Computed values

compound	system	theory	PKA displacement at t = 26.09 fs [Å]	PKA displacement at t = 38.86 fs [Å]	PKA displacement at t = 58.11 fs [Å]	PKA displacement at t = 88.94 fs [Å]	PKA displacement at t = 130.76 fs [Å]	PKA displacement at t = 195.1 fs [Å]
Si3N4	PKA on the N sublattice, β-Si3N4, 182-atom supercell, T = 0 K, single 56.3 eV recoil event, site not on a 3-fold axis, coordinated by 3 Si, initial velocity along [-0.03 -0.1 0.13 1], 60° from the vector to a bonded atom, Si lying 3.4 Å along and 0.3 Å off the recoil line	r2SCAN molecular dynamics	2.10	2.58	3.16	3.27	3.02	3.24